Computed values

We ran AM05 on the (1 0 0) surface of MnRbTe2 (space group I-4m2, No. 119) (6.5 Å thin film) and found that its density of states within about 0.2 eV of the Fermi level is 0.368 states/eV per atom, its spin polarisation near the Fermi level is 90.20 % and its largest spin moment on one atom is 4.520 μB.